CCHOH* → CHC* + OH* on Ru(0001)
functional: r2SCAN+rVV10//rev-vdW-DF2
remark: not checked against measurements
ΔE_rxn (species adsorbed separately): -0.71 eV

MoHF₄* + H* → MoF₄* + H₂* on Mo(110)
functional: rev-vdW-DF2
remark: this method puts whole depositions too far uphill
ΔE_rxn (species adsorbed separately): 0.46 eV

decomposition of the AlH adsorbate to Al and H adatoms on iridium (111)
functional: RPBE//rev-vdW-DF2
remark: this method puts whole depositions too far uphill
ΔE_rxn (species adsorbed separately): 0.13 eV

disordered RuO2 layer on Ru(0001), with 3.8 OH per nm² (a model of ruthenium's native oxide), reaction SiMe3(NMe2) → C5H14NSi* + H* (by C-H scission; SiMe3(NMe2) = (dimethylamino)trimethylsilane), 1.57 nm² cell
functional: r2SCAN+rVV10
remark: not checked against measurements; one patch of a glass that a learned potential made
energy of the adsorbed products relative to the separated reactants: -2.32 eV

dried a-SiO₂ substrate with strained Si exposed at the surface and free OH at 1.4 groups/nm², reaction O-H* + Hf(NEtMe)4 → O-Hf(NEtMe)3* + HNEtMe (Hf(NEtMe)4 = tetrakis(ethylmethylamido)hafnium), A = 1.45 nm² per cell
functional: optB88-vdW//r2SCAN+rVV10
remark: not checked against measurements; one patch of a glass that a learned potential made; the path is probably at a poor site; the slab has a lower form
energy of the adsorbed products relative to the separated reactants: -2.54 eV
energy of the separated products relative to the separated reactants: -1.92 eV
by-product desorption energy: 0.62 eV

the reaction CH2C(O)CHNCH* → CH2C(O)CHNC* + H* on Cu(111)
functional: r2SCAN+rVV10//rev-vdW-DF2
remark: not checked against measurements
ΔE_rxn (species adsorbed separately): -0.04 eV

OSiO* → SiO* + O* on the Si-terminated tetragonal MoSi₂(112) surface
functional: rev-vdW-DF2
remark: not checked against measurements; the surface itself rearranges
ΔE_rxn (species adsorbed separately): 0.64 eV

clean Si(001)-2×1, reaction SnCl2(g) → SnCl2* (addition to dangling bonds; the Sn atom bridges the two sites) at the two atoms of one dimer (bare Si and bare Si), 2.36 nm² cell
functional: rev-vdW-DF2//r2SCAN+rVV10
remark: not checked against measurements; other bonds change too
reaction energy ΔE, separated reactants → product: -1.99 eV

CHC(CF₃)O* + O* → CC(CF₃)O* + OH* on Rh(211)
functional: RPBE//rev-vdW-DF2
remark: not checked against measurements
ΔE_rxn (species adsorbed separately): -0.52 eV

O-precovered W(110) (θ = 0.5 ML, threefold hollows, 2×1 structure), reaction aniline → NHPh* + H* (by N-H scission, with the H going to the surface's O), A = 1.13 nm² per cell
functional: rev-vdW-DF2//r2SCAN+rVV10
remark: not checked against measurements
ΔE_rxn (separated reactants → adsorbed products, surface annealed): -0.61 eV

amorphous MoO₃ with 4.1 OH/nm² (model of the native oxide on Mo), reaction O-H* + HfCl4 → O-HfCl3* + HCl at a full inhibitor layer of (dimethylamino)trimethylsilane (bound by SiMe3(NMe2) + H* → SiC3H9* + C2H7N; 2.7 per nm²), A = 1.46 nm² per cell
functional: HSE06-D3(BJ)//r2SCAN+rVV10
remark: not checked against measurements; a surface atom is drawn up, over an unknown barrier; one patch of a glass that a learned potential made
energy of the separated products relative to the separated reactants: 0.11 eV

GeO₂ glass, reaction Ge-O + H2O → Ge-OH + H-O of one molecule with one Ge-O bond, attack on the Ge of one GeO4 unit, at a 1.77 Å bond selected for a low-lying TS and product, leaving O shared by 2 Ge at an angle of 114°
functional: rev-vdW-DF2 on r2SCAN+rVV10 geometries
remark: the same calculation in r2SCAN+rVV10 missed its lab check on reaction energies; a learned potential made the glass
net reaction energy E_rxn (reference: molecule in vacuum and empty glass matrix, negative values favorable): -0.78 eV

clean Ge(100)-p(2×2) surface with buckled dimers, etch step XeF2(g) → 2 F (each on 1 Ge) + Xe (near the surface, with no covalent bond to it) (XeF2 breaking its Xe-F bond), simulation cell of 1.28 nm²
functional: RPBE//r2SCAN+rVV10
remark: not checked against measurements
ΔE (separated reactants → product): -5.05 eV

amorphous Al₂O₃ surface with an OH density of 7.2 nm⁻², reaction O-H* + WCl5 → O-WCl4* + HCl, A = 1.11 nm² per cell
functional: r2SCAN+rVV10
remark: not checked against measurements; one patch of a glass that a learned potential made; the slab has a lower form
energy of the adsorbed products relative to the separated reactants: -2.12 eV
energy of the separated products relative to the separated reactants: -1.63 eV
by-product desorption energy: 0.49 eV

reaction HfCl* → Hf* + Cl* on Si-terminated HfSi(210) (axes b < c < a)
functional: optB88-vdW//rev-vdW-DF2
remark: this method puts whole depositions too far uphill
ΔE_rxn (species adsorbed separately): 0.94 eV

surface dissociation step CH₂C(O)CHCCH* + * → CH₂CCHCCH* + O* on Al/Ir-terminated IrAl(110)
functional: RPBE//rev-vdW-DF2
remark: not checked against measurements
ΔE_rxn (species adsorbed separately): 0.44 eV

the reaction Mo(N(CH3)2)4(NH2)* → Mo(HN(CH3)2)(N(CH3)2)3(NH)* on Mo/N-terminated β-Mo2N(001)
functional: rev-vdW-DF2
remark: this method puts whole depositions too far uphill
ΔE_rxn (species adsorbed separately): -0.38 eV

CH₃CHCH₃* -> CH₃CHCH₂* + H* on γ-TiAl(110) with Al termination
functional: rev-vdW-DF2
remark: not checked against measurements
ΔE_rxn (species adsorbed separately): 0.02 eV

the reaction SiBr3N(CH3)2* → SiBr2N(CH3)2* + Br* on Si-terminated TaSi2(10-12)
functional: optB88-vdW//rev-vdW-DF2
remark: not checked against measurements
ΔE_rxn (species adsorbed separately): -1.46 eV

Si₂N₂O glass, reaction Si-N + HBr → Si-Br + H-N of one molecule with one Si-N bond, one representative scissile bond of 1.75 Å making angles of 131° and 132° at N, first shells: 2 O and 2 N around the attacked Si, 3 Si around the leaving N
functional: r2SCAN+rVV10
remark: this method missed its lab check on reaction energies; a learned potential made the glass
net reaction energy E_rxn (reference: molecule in vacuum and empty glass matrix, negative values favorable): 1.79 eV

otherwise clean Si(001)-(2×1) surface, reaction H* + H* → H2(g) (recombinative desorption) at the two atoms of one dimer (Si-H and Sn-H), A = 2.36 nm² per surface cell
functional: r2SCAN+rVV10
remark: not checked against measurements; the surface rearranged as it relaxed
energy of reaction to the separated products: 1.28 eV
energy of reaction to the adsorbed products (desorption not included): 1.21 eV
product desorption energy: 0.07 eV

clean TiN(100), reaction MoO2Cl2 → MoO2Cl* + Cl* at a full inhibitor layer of acetylacetone (enol) (bound by Hacac → C5H7O2* + ½ H2; 3.4 per nm²), less one molecule per cell,, A = 1.78 nm² per cell
functional: optB88-vdW//r2SCAN+rVV10
remark: not checked against measurements
energy of the adsorbed products relative to the separated reactants: -3.20 eV

amorphous HfO2 with 6.7 OH per nm², reaction [C2F3O2]* + Hf(NMe2)4 → NMe2* + [C2F3O2]Hf(NMe2)3* (Hf(NMe2)4 = tetrakis(dimethylamido)hafnium) at a full inhibitor layer of CF3COOH (bound by CF3COOH + OH* → C2O2F3* + H2O; 4.2 per nm²), less one molecule per cell,, 1.19 nm² cell
functional: ωB97M-V//r2SCAN+rVV10
remark: not checked against measurements; in the adsorbed product the ligand only bridges to the surface; one patch of a glass that a learned potential made
energy of the adsorbed products relative to the separated reactants: -0.85 eV

dissociation step PH(a) → H(a) + P(a) on Ni₂Si(100) (δ phase, Ni termination, b < a < c)
functional: rev-vdW-DF2
remark: not checked against measurements; the surface itself rearranges
ΔE_rxn (species adsorbed separately): -0.37 eV

reaction Al(Me-amd)(C2H5)2* → Al(Me-amd)(C2H5)* + C2H5* on Al-terminated RuAl(100), Me-amd: N,N'-dimethylacetamidinate
functional: r2SCAN+rVV10//rev-vdW-DF2
remark: this method puts whole depositions too far uphill
ΔE_rxn (species adsorbed separately): 0.49 eV

amorphous SiO₂ (OH/Si = 1/6, modeled as Si₃₆O₇₅H₆), reaction Si-O + HCl → Si-Cl + H-O of one molecule with one Si-O bond, breaking one 1.64 Å bond, chosen for its low saddle-point energy, between an attacked Si with 4 O ligands and a leaving O linking 2 Si at an angle of 125°
functional: r2SCAN on r2SCAN+rVV10 geometries
remark: the same calculation in r2SCAN+rVV10 missed its lab check on reaction energies; the glass is a bond-switching model
net reaction energy E_rxn (reference: molecule in vacuum and empty glass matrix, negative values favorable): 0.42 eV

clean NiAl(110), reaction HfCl4 → HfCl3* + Cl* at a full inhibitor layer of aniline (bound by aniline → C6H6N* + ½ H2; 4.3 per nm²), A = 0.92 nm² per cell
functional: r2SCAN+rVV10
remark: not checked against measurements; the inhibitors move aside, over an unknown barrier
energy of the adsorbed products relative to the separated reactants: 0.39 eV

reaction tmeda* → CH3N(CH3)CH2CHN(CH3)CH3* + H* on Ni(111), tmeda: tetramethylethylenediamine
functional: rev-vdW-DF2
remark: not checked against measurements
ΔE_rxn (species adsorbed separately): -0.25 eV

SiFCH₃* decomposition to CH₃* + SiF* on an Si-terminated PtSi(011) slab with axes labelled so that b < a < c
functional: optB88-vdW//rev-vdW-DF2
remark: not checked against measurements
ΔE_rxn (species adsorbed separately): -0.48 eV

dissociation of adsorbed RuH₂(PF₃) into adsorbed RuH(PF₃) and adsorbed H on the Ru/Si-terminated (110) surface of CsCl-type RuSi
functional: RPBE//rev-vdW-DF2
remark: this method puts whole depositions too far uphill
ΔE_rxn (species adsorbed separately): 0.24 eV